According to HISS, a v(S)⁰ center (next to 1 Bi and 2 Sb) in a sheet of Bi2 S3 Sb2 Te3 (20-site supercell) has a calculated occupied-unoccupied gap of 0.623 eV. At the hybrid DFT (HSE06) level, a Te(Cl) center (site 2 of 2) in hexagonal nickel dichloride (NiCl₂) [P6₃mc] (1-in-16 replacement) shows a calculated occupied-unoccupied gap of 0.000 eV, a total spin moment ms of the cell of 15 μ_B and a maximum spin magnetic moment on a single atom of 1.640 μ_B. At the hybrid DFT (HSE06) level, a Ga(Te)⁰ center in triclinic Ga1 In1 Se3 Te1 Zn1 [P1] (35-site supercell) shows a calculated occupied-unoccupied gap of 0.793 eV, a total spin moment ms of the cell of 1 μ_B and a maximum spin magnetic moment on a single atom of 0.163 μ_B. At the BEEF-vdW level, a Cl(Se) center (site 2 of 3) in trigonal Cd8 S1 Se3 Te4 [P3m1] (1-in-9 replacement) shows a calculated occupied-unoccupied gap of 0.000 eV. According to rVV10, a S(Cl) center (site 2 of 3) in triclinic Cl3 N3 Ti1 [P1̄] (1-in-12 replacement) has a calculated occupied-unoccupied gap of 0.609 eV. According to hybrid DFT (HSE06), Si substituting for Ga (site 2 of 3) in In3Ga3As2Sb4 [Cm] (16.7% Si) has a calculated occupied-unoccupied gap of 0.000 eV. According to DFT-PBEsol, a Gaᵢ⁰ center in trigonal As5 Ga4 In4 P3 [P3m1] (48-site supercell) has a calculated occupied-unoccupied gap of 0.000 eV. At the hybrid DFT (HSE06) level, a Se(B) center in hexagonal magnesium boronitride (Mg₃BN₃) [P6₃/mmc] (1-in-8 replacement) shows a calculated occupied-unoccupied gap of 1.473 eV, a total spin moment ms of the cell of 1 μ_B and a maximum spin magnetic moment on a single atom of 0.184 μ_B.